DFT results

[r2SCAN+D3(BJ)] orthorhombic LuYAt6 (space group Amm2): density = 7.467 g/cm³, mean distance to the nearest neighbour = 3.125 Å, lattice constant a = 11.67 Å, lattice constant b = 4.065 Å, lattice constant c = 14.28 Å, mean distance from Lu to its 6 nearest neighbours = 3.109 Å
[DFT (r2SCAN)] tetragonal Ga3B2Bi5 (space group I-4m2): density = 7.747 g/cm³, mean distance to the nearest neighbour = 2.569 Å, lattice constant a = 4.228 Å, lattice constant c = 30.59 Å, mean distance from the B site to its 4 nearest neighbours = 2.486 Å
[DFT (r2SCAN)] NaInO2 (space group R3m): density = 5.553 g/cm³, mean distance to the nearest neighbour = 2.260 Å, lattice constant a = 3.219 Å, lattice constant c = 16.97 Å, mean distance from the Na site to its 6 nearest neighbours = 2.478 Å
[r2SCAN+D3(BJ)] monoclinic ordered Al0.5In0.25Ga0.25Te0.5Se0.25S0.25 (space group Cm): density = 4.347 g/cm³, mean distance to the nearest neighbour = 2.481 Å, lattice constant a = 17.64 Å, lattice constant b = 3.918 Å, lattice constant c = 6.793 Å, β of the conventional cell = 100.2 °